Calculations on BiNb₂O₈Sb (Cm, no. 8) ((1+1) SL) with MS0 (remark: doubtful: it includes the strain energy of another functional's geometry) yield a formation enthalpy of -2.2 eV per atom.

With r²SCAN, we obtain for WBC (P2/c) (2 + 2 superlattice) a formation enthalpy of 0.2 eV per atom.

With PET-OMat-S (machine-learned potential), we obtain for ordered Ba₀.₇₅Sr₀.₂₅CaSi (Pm, no. 6) a formation enthalpy of -0.4 eV per atom.

Calculations on BiGd₄O₄Sb (Pmmn, no. 59) ((2+2) SL) with GGA-PBEsol yield a formation enthalpy of -2.7 eV per atom.

With MACE-MPA-0 (machine-learned potential), we obtain for As₂BaCaCd₂MgSb₂Sr (Cm, no. 8) ((1+1) SL) a formation enthalpy of -0.8 eV per atom.

Calculations on ReGaSi (P4/nmm) with SCAN (remark: doubtful: it includes the strain energy of another functional's geometry) yield a formation enthalpy of -0.3 eV per atom.

Calculations on Al₂PtRh₂Ti₂ (R3m, no. 160) ((1+1) SL) with r2SCAN-L (remark: doubtful: it includes the strain energy of another functional's geometry) yield a formation enthalpy of -0.9 eV per atom.

Calculations on AgPd₂Zn (P4/mmm, no. 123) with MACE-MPA-0 (machine-learned potential) yield a formation enthalpy of -0.4 eV per atom.

With MACE-MPA-0 (machine-learned potential), we obtain for KRbInCuCl6 (R-3m) (2 + 2 superlattice) a formation enthalpy of -1.4 eV per atom.

Calculations on In4SbAs2P (Cm) (1 + 1 superlattice) with WC (remark: doubtful: it includes the strain energy of another functional's geometry) yield a formation enthalpy of -0.1 eV per atom.

Calculations on Au₃BaGa (I4mm, no. 107) with r²SCAN yield a formation enthalpy of -0.6 eV per atom.

With HSE06, we obtain for GaPO₄ (gallium phosphate) (I4̄, no. 82) a formation enthalpy of -2.3 eV per atom. In the lab, GaPO4 (trigonal, P3121) shows a formation enthalpy of -1413 kJ/mol, or -2.441 eV/atom.